Task: estimate the HSE06 result for intermetallic Fe2PdAl3 [P-3m1, no. 164] (remark: doubtful: the cells may be in different spin or electronic states, so their differences needn't come from the stated change).
Answer: mixing enthalpy with respect to Pm-3m FeAl and Pm-3m PdAl 129.3 meV/atom